Computed values

Crystal  Space group  Functional  Theoretical E_g [eV]
hexagonal NaSrBrCl₂  P6₃mc, #186  evGW0  7.98
CaY2H4O2  P-3m1  r2SCAN meta-GGA  2.77